First-principles data

a Si DB backed by three N atoms near the interface of Si<sub>3</sub>N<sub>4</sub> with the polar faces of GaN (1.0 Å into the amorphous Si3N4 from interface 2, the N face, (000-1), of GaN against Si3N4, total charge 0, reaction: Si• + H2 → Si-H + H) was studied in r²SCAN+rVV10 (remark: one path at one site in one model; not checked against measurements), where its energy of the initial state relative to the neutral dangling bond alone and H2 in the gas equals 0.00 eV, its energy of the transition state relative to the neutral dangling bond alone and H2 in the gas equals 0.56 eV and its reaction energy from separated reactants to separated products equals 0.67 eV.

Within LC-ωPBE, a Ga dangling bond (backed by three N) near the interface of SiO2 on GaN(1-100) (0.7 Å into the GaN from interface 1, total charge 0, reaction: Ga• + H2 → Ga-H + H) (remark: one path at one site in one model; not checked against measurements) is found to have an energy of the initial state relative to the neutral dangling bond alone and H2 in the gas of 0.46 eV and a reaction energy from separated reactants to separated products of 1.03 eV.

A Si dangling bond (backed by three Si, a centre of the Pb family) near the interface of SiO2 on Si(001) (model 3) (0.9 Å into the Si from interface 1, total charge 0, reaction: Si• + H2 → Si-H + H) was studied in DFT-HSE06 (remark: one path at one site in one model; the released atom ends up bonded, not free; this method missed its lab check), where its energy of the initial state relative to the neutral dangling bond alone and H2 in the gas equals 0.12 eV, its energy of the transition state relative to the neutral dangling bond alone and H2 in the gas equals 1.26 eV, its energy of the final state relative to the neutral dangling bond alone and H2 in the gas equals 0.62 eV and its reaction energy from separated reactants to separated products equals 1.09 eV.

A Si dangling bond (backed by two Si and one Ge, a centre of the Pb family) near the interface of SiO<sub>2</sub> on fully strained Si<sub>0.5</sub>Ge<sub>0.5</sub>(001) (a<sub>∥</sub> = a_Si) (0.9 Å into the Si0.5Ge0.5 from interface 1, total charge 0, reaction: Si• + H2 → Si-H + H) was studied in HISS (remark: one path at one site in one model; the released atom ends up bonded, not free; the reactants have a lower arrangement; the same calculation in HSE06 missed its lab check), where its energy of the initial state relative to the neutral dangling bond alone and H2 in the gas equals 0.09 eV.

a Ge dangling bond back-bonded to three Ge atoms near the GeO<sub>2</sub>/Ge(001) interface (0.9 Å into the Ge from interface 1, total charge 0, reaction: Ge• + H2 → Ge-H + H) was studied in DFT-HSE06 (remark: one path at one site in one model; not checked against measurements), where its energy of the initial state relative to the neutral dangling bond alone and H2 in the gas equals 0.15 eV, its energy of the transition state relative to the neutral dangling bond alone and H2 in the gas equals 1.62 eV, its energy of the final state relative to the neutral dangling bond alone and H2 in the gas equals 1.58 eV and its reaction energy from separated reactants to separated products equals 1.50 eV.

Within DFT-r2SCAN, a C dangling bond back-bonded to three Si atoms near the interface of SiO<sub>2</sub> on the polar faces of 4H-SiC (model 4) (0.8 Å into the 4H-SiC from interface 2, the C face, (000-1), of 4H-SiC against SiO2, total charge 0, reaction: C• + H2 → C-H + H) (remark: one path at one site in one model; the same calculation in HSE06 missed its lab check) is found to have an energy of the initial state relative to the neutral dangling bond alone and H2 in the gas of 0.27 eV, an energy of the transition state relative to the neutral dangling bond alone and H2 in the gas of 0.87 eV, an energy of the final state relative to the neutral dangling bond alone and H2 in the gas of 0.33 eV and a reaction energy from separated reactants to separated products of 0.32 eV.

an N dangling bond (backed by three Ga) near the interface of Al2O3 on GaN(0001) (1.0 Å into the GaN from interface 2, the N face, (000-1), of GaN against Al2O3, total charge 0, reaction: N• + H2 → N-H + H) was studied in LC-ωPBE (remark: one path at one site in one model; the start is hardly a minimum; not checked against measurements), where its energy of the initial state relative to the neutral dangling bond alone and H2 in the gas equals 0.54 eV.

Within DFT-HSE06, the arsenic dangling bond with two Ga back-bond neighbors near the interface between Al<sub>2</sub>O<sub>3</sub> and As-terminated GaAs(001) (0.7 Å into the GaAs from interface 1, the upper As-terminated (001) face of GaAs against Al2O3, total charge 0, reaction: As• + H2 → As-H + H) (remark: one path at one site in one model; the released atom ends up bonded, not free; not checked against measurements) is found to have an energy of the initial state relative to the neutral dangling bond alone and H2 in the gas of 0.23 eV and a reaction energy from separated reactants to separated products of 1.69 eV.